Simulation summary

According to SevenNet-l3i5 (machine-learned potential), K2BiSbO6 in P4/mmm has an average volume per atom of 14.4 Å³/atom.
At the DFT (PBEsol) level, RuPt4 in Immm shows an average volume per atom of 14.7 Å³/atom.